First-principles data

1. Fe2ZnS4 in Fd-3m, no. 227: PBE energy of formation -0.42 eV/atom
2. GeSi3 in P3m1, no. 156, under 4 GPa: GLLB-SC computed smallest direct gap 1.217 eV